First-principles data

| compound | symmetry | system | theory | remark | result |
|---|---|---|---|---|---|
| bare Pt(111) surface | - | tetrakis(dimethylamido)hafnium adsorbed on a full inhibitor layer of aniline (bound by aniline → aniline*; 1.8 per nm²), 1.67 nm² cell | optB88-vdW//r²SCAN+rVV10 | not checked against measurements | molecular adsorption energy, E(surface + molecule) − E(surface) − E(molecule) -1.30 eV |
| the reaction SiH2Cl* → SiH2* + Cl* on Si-terminated C49-TiSi2(021) (axes a < c < b) | - | - | optB88-vdW//rev-vdW-DF2 | the same calculation in rev-vdW-DF2 missed its lab check | barrier height from the adsorbed reactant to the transition state 0.64 eV |
| decomposition of adsorbed SiCl3N(C(CH3)(NCH3))(CH3) to adsorbed N,N'-dimethylacetamidinate and adsorbed SiCl3 over Si-terminated NiSi2(111) | - | Me-amd: N,N'-dimethylacetamidinate | r²SCAN+rVV10//rev-vdW-DF2 | not checked against measurements; a lower, chelated state may have been missed | reaction energy with each species adsorbed separately -1.23 eV |
| gas-phase reaction WI → W + I | - | - | a collision-limit estimate on CCSD(T)//PBE0-D3(BJ) | not checked against measurements; a ground state's spin is unsure | log10 of the upper limit to the high-pressure-limit rate constant (s⁻¹) at 200 °C -16.3; log10 of the upper limit to the high-pressure-limit rate constant (s⁻¹) at 300 °C -11.0; log10 of the upper limit to the high-pressure-limit rate constant (s⁻¹) at 400 °C -7.3 |
| reaction Co(CO)(NO)(PH3)(g) + e⁻ → Co(NO)(PH3)⁻(g) + CO(g) | - | - | r²SCAN-D4//ωB97X-D3(BJ) | not checked against measurements | 0 K thermochemical limit for the reaction 1.33 eV |
| β-gallium oxide | - | O-site As (As(O)), on the O site with 3 Ga neighbours at a mean 1.91 Å, net spin 0 μB at charge +3 and 1 μB at charge +2, in a metastable form at charge +3 | r²SCAN + one-dimensional multiphonon theory with HSE06 coupling | it has rearranged away from the named sites; one charge is never the lowest (negative U); from an extrapolated curve; near or past the s-wave limit, so it only shows fast capture; such values missed their lab check badly, and real capture can be far faster | electron-capture cross section of the +3 charge state at 300 K, direct multiphonon process 1.1e-13 cm² |
| the gas-phase dissociative electron attachment e⁻ + Nb(NtBu)Cl → NbCl⁻ + NtBu | - | - | r²SCAN-D4//ωB97X-D3(BJ) | not checked against measurements; a ground state's spin is unsure | 0 K thermochemical limit for the reaction 4.14 eV |
| metal–ferroelectric–metal stack (P4mm PbTiO3 (001) film, RhAl (001) electrodes with Rh termination, short-circuited) | - | 16 cation planes thick, ending in TiO2 below and PbO above, CsCl-type RhAl strained to fit the film, abrupt single-domain model | PBEsol with a finer k-mesh on r²SCAN+rVV10 geometries | not checked against measurements; the electrode is strained by up to 7.8% | energy asymmetry between the polar states, E(Pup) − E(P_down) -0.51 J/m^2 |
| bare TiN(100) | - | F atom (in C2F3O2; bonded to C; one of 3 alike) of reacted CF3COOH (split into C2F3O2 (on Ti) and H (on N)), coverage 0.86 per nm² | r²SCAN ΔSCF on r²SCAN+rVV10 geometries | its lab check passed, but had no case like this; other products may be lower; the hole is probably overscreened in this small cell; a charge-transfer final state, so the main line may lie higher | F 1s BE (vs. EF, one-point calibration to experiment) 689.16 eV |
| electron-induced heterolysis As(OH)3 → As(OH)2⁺ + OH⁻ in the gas phase | - | - | B2GP-PLYP-D3(BJ)//ωB97X-D3(BJ) | not checked against measurements | 0 K thermochemical limit for the reaction 9.60 eV |
| hydrogenated amorphous silicon carbide (SiC:H) with 42% H (modelled as Si40C44H60) | - | one Ne atom, at one cell's bottleneck, in a ring of 12 Si and 12 C atoms, centred 1.52 Å from the nearest atom of the undisturbed glass, closest contact Ne to H 1.95 Å | r²SCAN+rVV10 | the glass is a bond-switching model | jump distance 4.4 Å; Δr_max of the glass atoms (initial to final state of the jump) 0.3 Å; Em of that single hop from its higher-energy site (coarser settings) 0.76 eV; ETS − E(deeper site) for that single hop at coarser settings 1.02 eV |
| lone Ga adatom on suspended monolayer graphene with a Stone-Wales defect | - | - | rev-vdW-DF2 on r²SCAN+rVV10 geometries | the same calculation in r2SCAN+rVV10 missed its lab check | E_ads at the most favorable site, referenced to the isolated atom, positive for binding 1.62 eV; energy of the transition state for crossing the sheet, with the free atom as zero 3.58 eV; ΔE_min (ref. adatom on pristine sheet) -0.60 eV; relative energy of the pass-through transition state (zero: adatom on pristine sheet) 4.59 eV |
| low-density amorphous InGaZnO4 (4.75 g/cm³) | - | 24 In atoms, defect-free, quenched sample 6 | r2SCAN meta-GGA | such values missed their lab check, which had only other elements; a learned potential made the glass | site-averaged absolute value of C_Q for ¹¹⁵In (all In sites) 219 MHz; magnitude of the ¹¹⁵In quadrupole coupling constant C_Q averaged over the 3 atoms with 4 O nearest neighbors 213 MHz; magnitude of the ¹¹⁵In quadrupole coupling constant C_Q averaged over the 16 atoms with 5 O nearest neighbors 214 MHz; magnitude of the ¹¹⁵In quadrupole coupling constant C_Q averaged over the 5 atoms with 6 O nearest neighbors 241 MHz |
| gas-phase dissociation ZnMePh → ZnPh + CH3 | - | - | B2GP-PLYP-D3(BJ)//ωB97X-D3(BJ) | not checked against measurements | bond cleavage energy at 0 K 3.08 eV |
| clean Si(001)-2×1 | - | band of the C-Si stretch of SiH bonded to C and two Cl (mixed with the skeletal bend at C bonded to four Si; one mode per cell) at the reacting site after the step SiH2Cl2(g) → SiHCl2* + H* (at the two atoms of one dimer (bare Si and bare C)), 2.4 nm² cell | DFT (PBEsol) | the product may have lower forms | mean bond distance of the stretching bonds 1.858 Å |
| near-interface oxygen vacancy in a-La2O3/a-SiO2 | - | 3.1 Å into the amorphous La2O3 from interface 1, total charge +1, reaction: H in the O vacancy → the vacancy + H on a nearby anion | r2SCAN meta-GGA | one path at one site in one model; a lower spin state wasn't relaxed; only H's modes are counted; not checked against measurements | change in forward barrier height due to zero-point energy, for hydrogen -0.022 eV; ZPE correction to Ea,fwd with D in place of H -0.016 eV; ZPVE correction to the reverse reaction barrier with H -0.132 eV; change in reverse barrier height due to zero-point energy, D case -0.093 eV; reaction-energy shift from zero-point motion for ¹H 0.110 eV; ZPE correction to the reaction energy (D) 0.078 eV |
| Σ5 (210)[001] symmetric tilt grain boundary in rutile SnO2 | - | - | r2SCAN meta-GGA | may depend on the cell's size | minimum O-O distance 2.55 Å; d_min(O-Sn) 2.00 Å; minimum Sn-Sn distance 3.20 Å |
| amorphous phase of In-Ga-Zn-O with 2:3:1 cation stoichiometry | - | O atom (bonded to 2 In, 1 Ga and 1 Zn; 3.42 Å from the defect) at an O vacancy (charge +2; the missing O was bonded to 1 In and 2 Ga; nearest metals Ga at 2.2 Å, In at 2.3 Å, Ga at 2.4 Å, Ga at 3.4 Å and Zn at 3.5 Å) | HSE06 on r²SCAN geometries | such values missed their lab check; a learned potential made the glass | ¹⁷O quadrupolar coupling constant C_Q -3.12 MHz |
| amorphous phase of In-Ga-Zn-O with 1:4:1 cation stoichiometry | - | O atom (bonded to 1 In and 2 Ga; 2.94 Å from the defect) at an O vacancy holding one H (charge +1; as H on metal; the missing O was bonded to 3 Ga; nearest metals Ga at 1.8 Å, Ga at 2.0 Å, Ga at 2.1 Å, Ga at 2.8 Å and Ga at 3.4 Å) | r2SCAN meta-GGA | such values missed their lab check; a learned potential made the glass | ¹⁷O quadrupolar coupling constant C_Q 5.87 MHz; asymmetry parameter η of the electric field gradient tensor 0.60 |
| monoclinic HfO2(010) between TiN(001) electrodes | - | O atom (bonded to 2 Hf at 1.97 to 2.01 Å with an angle of 140°; 4.3 Å into the monoclinic HfO2(010) from the electrode's outer plane) in a stack | PBEsol ΔSCF on r²SCAN geometries | atoms' shifts narrowly missed their lab check; one small model of the interface; the stack has a lower, rebuilt form; the shift's zero is unsure by a few tenths of an eV | O 1s core-level shift with respect to the mean binding energy 3–5.5 Å from the metal in m-HfO2(010) -0.43 eV; ΔE_init(O 1s) relative to the mean binding energy 3–5.5 Å from the metal in monoclinic HfO2(010) -0.30 eV; final-state contribution to the O 1s core-level shift relative to the mean line 3 to 5.5 Å from the metal in monoclinic HfO2(010) -0.13 eV |
| a-GaZnO_x (Ga:Zn = 1:2) | - | - | r2SCAN meta-GGA | a learned potential made the glass | fraction of Zn atoms with coordination number 3 4 %; fraction of Zn atoms with coordination number 4 86 %; fraction of Zn atoms with coordination number 5 11 % |
| rutile TiO2 with 2 Ti replaced by Sc and 1 oxygen vacancy in a supercell of 8 formula units | - | lowest arrangement found, (110) film clamped to the lattice of RuO2, space group Imm2, the ideal rutile cell's axes a ≤ b | DFT-LDA | not checked against measurements; for one orientation of the dopants | a 4.524 Å; cell parameter along the b axis 4.524 Å; cell length c 3.079 Å; V/Z 31.37 Å3; maximum deviation from 90° of the angles between lattice vectors 5.5 ° |
| zirconium diboride | P6/mmm, #191 | AlB2-type structure, in shear on (0001) along [2-1-10], other stresses relaxed | r2SCAN meta-GGA | - | min. phonon freq. (14% shear strain, small-supercell q-points, excl. Γ acoustic modes, imaginary if < 0) 4.05 THz; min. phonon freq. (21% shear strain, small-supercell q-points, excl. Γ acoustic modes, imaginary if < 0) 2.21 THz |
| K adatom defect on a suspended 1T-HfS2 monolayer | - | - | HSE06 hybrid DFT | such sites, shapes and spins missed their lab check | total magnetic moment (spin only) in charge state +1 0.0 Bohr magnetons; shortest K–S bond length, charge state +1 3.20 Å; z(K) − z(outer atomic plane), charge state q = +1 2.43 Å; Bader net charge on potassium in charge state +1 0.92 e |
| m-HfO2 (001) slab in vacuum (P21/c, 6 cation layers) | - | with 1 H2O taken up on each face per 26 Å² cell | r²SCAN+rVV10 | not checked against measurements | surface stress σs parallel to the 5.09 Å side of the cell (+ tensile, − compressive) 0.44 N/m; surface stress in the in-plane direction orthogonal to the 5.09 Å edge of the surface cell (positive values tensile) 1.52 N/m; magnitude of the surface shear stress along the 5.09 Å cell edge 0.75 N/m |
| intermediate of the gas-phase ligand exchange Ir(acac)(CO)2 + SiH2I2 → IrI(CO)2 + SiH2IOC(CH3)(CHC(CH3)(O)) | - | singlet, with both the old and the new bonds; acac: acetylacetonate | PBE0-D3(BJ)//ωB97X-D3(BJ) | not checked against measurements | enthalpy minus the summed enthalpies of the isolated reactants, all at 298 K 60.4 kJ/mol |
| reaction Os(OH)(g) → Os(g) + OH(g) | - | - | CCSD(T)//ωB97X-D3(BJ) | not checked against measurements; includes a large, rough spin-orbit shift | bond cleavage energy at 0 K 3.51 eV |
| gaseous di-sec-butylamine (HNsBu2) | - | C atom (bonded to H, N and 2 C; one of 2 alike), isolated molecule | r²SCAN ΔSCF on r²SCAN+rVV10 geometries | - | C 1s binding energy (referenced to the vacuum level, calibrated to one measured line) 290.98 eV; shift in C 1s core ionisation energy relative to carbon attached to 4 H in CH4 gas 0.14 eV; C 1s BE shift, initial-state part (reference: C bonded to 4 H in gas-phase CH4) 1.23 eV; final-state relaxation contribution to the C 1s chemical shift from carbon bonded to 4 hydrogen atoms in the free CH4 molecule -1.09 eV |
| the reaction Al(Me-amd)* → Al* + Me-amd* on Al/Sc-terminated Al3Sc(111) | - | Me-amd: N,N'-dimethylacetamidinate | rev-vdW-DF2 | this method puts whole depositions too far uphill | reaction energy with each species adsorbed separately -0.13 eV |
| clean Ge(001)-(2×1) surface | - | reaction N (adatom) + Ge (top layer) → N (top layer) + Ge (adatom) (an adatom's exchange into the top layer), 2.56 nm² cell | transition-state theory on rev-vdW-DF2//r²SCAN+rVV10 | not checked against measurements; its electronic state is in doubt | log10(k/s⁻¹) from an intermediate at 300 °C 11.5; log10(k/s⁻¹) from an intermediate at 400 °C 11.7; log10(k/s⁻¹) from an intermediate at 500 °C 11.8 |
| a-In-Ga-O (cation ratio In:Ga = 3:1) | - | O atom (neighbours In at 2.07 Å (which has 5 O), In at 2.10 Å (5 O), In at 2.43 Å (6 O), In at 2.43 Å (6 O)), defect-free, quenched sample 3, 1 eV broadening, energy scale calibrated to ZnO's measured peak | r²SCAN with half a core hole | such values missed their lab check; a learned potential made the glass | O K-edge absorption onset at a cross section of 0.25 Mb 531.33 eV; O K-edge absorption centroid position in the 528–548 eV window 537.96 eV; position of the 1st of 4 absorption peaks at the O K edge 533.2 eV; energy position of oxygen K-edge XANES peak 2 of 4 535.1 eV; O K-edge XANES peak position (peak 3 of 4) 538.8 eV; location of the 4th of 4 maxima in the O K-edge absorption cross-section 542.7 eV |
| interstitial H near the interface of amorphous SiO2 on amorphous InGaZnO4 (model 2) | - | 4.0 Å into the amorphous SiO2 from interface 2, bonded to 1 O at charge +1, bonded to 1 Si at charge -1 | r2SCAN meta-GGA | one site in one model; its depth differs with its charge; the same calculation in HSE06 missed its lab check | Hubbard U of the defect level, U_eff, with q = 0 as the middle charge state -2.97 eV |